formula & symmetry & case & method & remark & result \\
\hline
Hf3C2N & I4/mmm & (110) face, 9.1 Å film & r²SCAN & - & DOS near EF (about ±0.2 eV) 0.178 states/eV per atom \\
MoHfC & P3m1 & (11-20) face, 6.3 Å film & RPBE & - & DOS near EF (about ±0.2 eV) 0.708 states/eV per atom \\
hcp Fe & - & - & LDA (VWN) & - & DOS near EF (about ±0.2 eV) 1.178 states/eV per atom; mean carrier speed at the Fermi energy 3.725 10⁵ m/s \\
Zr4CN3 & C2/m & (010) face, 4.8 Å film & GGA-PBEsol & - & DOS near EF (about ±0.2 eV) 0.682 states/eV per atom \\
Ag & Fm-3m & (110) face, 8.8 Å film & GGA-PBEsol & - & DOS near EF (about ±0.2 eV) 0.295 states/eV per atom \\
TlPb & R-3m & (11-20) surface, 6.9 Å film & AM05 & - & DOS near EF (about ±0.2 eV) 0.523 states/eV per atom \\
FeCo & Cmmm & (100) face, 7.0 Å film & GGA-PBEsol & - & DOS near EF (about ±0.2 eV) 1.101 states/eV per atom; spin polarisation near the Fermi level -70.70 %; maximum local spin moment 2.904 Bohr magnetons \\
hexagonal TaSi2 & - & (0001) face, 6.6 Å film & GGA-PBE & - & DOS near EF (about ±0.2 eV) 0.850 states/eV per atom \\
Ta2NbN3 & P-62c & (10-10) surface, 4.5 Å film & r²SCAN & - & DOS near EF (about ±0.2 eV) 0.779 states/eV per atom \\
Ag3In & - & (111) film, about 10 Å thick, with Li for the outermost Ag & PBE+D3(BJ) & - & DOS near EF (about ±0.2 eV) 0.586 states/eV per atom \\
AuNiSb2 & P-3m1 & (11-20) surface, 4.2 Å film & optB88-vdW & doubtful & DOS near EF (about ±0.2 eV) 0.580 states/eV per atom \\
C49 TiSi2 & - & (001) face, 7.1 Å film & r²SCAN & - & DOS near EF (about ±0.2 eV) 0.412 states/eV per atom \\
Hf2Ta3C5 & Immm & - & GGA-PBE & - & DOS near EF (about ±0.2 eV) 0.292 states/eV per atom \\
PtCrTe2 & P-3m1 & - & DFT-LDA & - & DOS near EF (about ±0.2 eV) 0.672 states/eV per atom; mean carrier speed at the Fermi energy 4.705 10⁵ m/s; spin polarisation near the Fermi level 7.44 %; maximum local spin moment 2.845 Bohr magnetons \\
Al4Ba & - & (100) thin film, about 9 Å thick, with In for the outermost Al & GGA-PBE & - & DOS near EF (about ±0.2 eV) 0.446 states/eV per atom \\
Ni2CaAs2 & I4/mmm & (100) face, 6.2 Å film & PW91 & - & DOS near EF (about ±0.2 eV) 0.569 states/eV per atom \\
VO2(R) & - & (100) face, 9.1 Å film & r²SCAN & - & DOS near EF (about ±0.2 eV) 0.632 states/eV per atom \\
In3Lu & Pm-3m & (111) face, 10.3 Å film & GGA-PBE & doubtful & DOS near EF (about ±0.2 eV) 0.467 states/eV per atom \\
ordered W0.5Mo0.5N & P63/mmc & (11-20) face, 4.2 Å film & GGA-PBE & - & DOS near EF (about ±0.2 eV) 0.454 states/eV per atom \\
ReSi & P213 & (001) surface, 7.1 Å film & GGA-PBE & - & DOS near EF (about ±0.2 eV) 0.730 states/eV per atom \\
V2Ti2CN & C2/m & (100) face, 6.8 Å film & GGA-PBEsol & - & DOS near EF (about ±0.2 eV) 0.829 states/eV per atom; spin polarisation near the Fermi level 12.58 %; maximum local spin moment 0.812 Bohr magnetons \\
VSe2 & P-3m1 & sheet, 5 layers & rev-vdW-DF2 & - & DOS near EF (about ±0.2 eV) 0.799 states/eV per atom \\
rock-salt InN & - & (001) face, 11.8 Å film & DFT-LDA & doubtful & DOS near EF (about ±0.2 eV) 0.112 states/eV per atom \\
MoTa & Cmmm & (100) face, 8.0 Å film & r²SCAN & - & DOS near EF (about ±0.2 eV) 1.044 states/eV per atom \\